mawbyite (PbFe₂(AsO₄)₂(OH)₂), at 300 K | r2SCAN+U | Cv-weighted anharmonic phonon linewidth as % of frequency: 3.0
FrRb₂Au₃P₂ in R3̄m, #166 | r2SCAN+rVV10 | EFG Vzz (Au): -57.0 ×10²¹ V/m² | Au-site field-gradient asymmetry parameter: 0.05 | size of the Au NMR quadrupolar coupling CQ: 755 MHz | max. NQR freq. (Au): 377 MHz
BaCaAlF₇ in P2/c, #13, negative charge carriers (e⁻) | r2SCAN with spin–orbit coupling | (PF/τ)_max (300 K): 3.1 ×10¹⁰ W/(m K² s) | (PF/τ)_max (600 K): 8.1 ×10¹⁰ W/(m K² s) | (PF/τ)_max (900 K): 14 ×10¹⁰ W/(m K² s)
ScAu₄Si₂ in Cmmm, #65 | r²SCAN | Si-site field-gradient asymmetry parameter: 0.12
Ca₂AuGa₄Al₃ in P4̄m2, #115, gold-197 Mössbauer spectra | r²SCAN | Au Mössbauer ΔEQ: -0.94 mm/s | EFG Vzz (Au): -8.85 ×10²¹ V/m² | Au-site field-gradient asymmetry parameter: 0.00
Sn(101) contact to single-layer BiOCl | r2SCAN+rVV10 with HSE06 band edges (remark: this method failed a lab check: a barrier's change between two contacts, against spectra) | ΦBn: -0.35 eV
La₂O₂(CO₃) in C2/c, #15, at 300 K | r²SCAN | percentage share of four-phonon interactions in the scattering of heat-conducting phonons: 13 | coherence contribution to lattice thermal conductivity in percent: 16
diamond-cubic Ge in Fd3̄m, #227, Cr substitutional (Cr_Ge) | HSE06 (remark: further charges may be stable) | (0/-) CTL above the VBM: 0.26 eV | (0/-) CTL below the CBM: 0.50 eV [expt.: Ge (Fd-3m): defect level above the valence band 0.12 eV (for Cr, 300 K, acceptor)]
F-43m SiGe(110) on R-3 BiI3(01-12) | r2SCAN+rVV10 with HSE06 band edges (remark: this method missed its lab check) | band offset CBM(SiGe) − CBM(BiI₃): 0.64 eV
Rb₃AcU₂Te₆ in C2/m, #12 | r2SCAN+rVV10 shifted to the HSE06 gap | direct-transition absorption onset at α = 10 × 10⁴ cm⁻¹: 3.47 eV
MgNi₂ in P6₃/mmc, #194 | r2SCAN with spin–orbit coupling | MAE per unit volume: 0.11 MJ/m³ | MAE: 0.013 meV per magnetic atom | anisotropy field: 1.1 T | hardness parameter κ: 1.43 | theoretical (BH)_max: 13 kJ/m³
HfO2 in Pca21, Be on Hf's site, in the growth that favours it most | r2SCAN with HSE06 band edges (remark: further charges may be stable) | E_f(q = 0, EF = E_VBM): 4.16 eV | E_f(q = -2, EF = E_VBM): 7.09 eV
MgVPt2 in P4/mmm | r²SCAN | EFG Vzz (Pt): 11.8 ×10²¹ V/m² | Pt-site field-gradient asymmetry parameter: 0.38
K₃Ca(PO₄)₂ in C2/m, #12 | r2SCAN shifted to the HSE06 gap | index of refraction at 589 nm: 1.20
CaZrO3 in Cmcm, holes | HSE06 with spin–orbit coupling | 900 K Seebeck coefficient when doped to 1e+18 carriers per cubic centimeter: 884 μV/K | 900 K Seebeck coefficient when doped to 1e+19 carriers per cubic centimeter: 686 μV/K | 900 K Seebeck coefficient when doped to 1e+20 carriers per cubic centimeter: 488 μV/K | 900 K Seebeck coefficient when doped to 1e+21 carriers per cubic centimeter: 292 μV/K
KCa₂CeBr₈ in P2/m, #10 | HSE06 | computed band-gap energy: 4.83 eV